## ScIrRu2 in P4/mmm
RPA@r2SCAN results
formation enthalpy: -0.26 eV per atom

## Y3Pd2Ga7 in R-3m
MACE-MPA-0 (machine-learned potential) results
formation enthalpy: -0.66 eV per atom